At the DFT (r2SCAN) level, TiWFe4 (space group F-43m) shows a computed E_gap of 0.00 eV.

At the DFT (r2SCAN) level, Hf2RuSi2 (space group Immm) shows a computed E_gap of 0.00 eV.

At the DFT (r2SCAN) level, Zr4Sb2AsP (space group P-3m1) shows a density of states at the Fermi level with spin-orbit coupling of 0.26 per eV per atom.

At the DFT (r2SCAN) level, LaCoIr2Al4 (space group R-3m) shows a net magnetization of 0.00 μB/atom.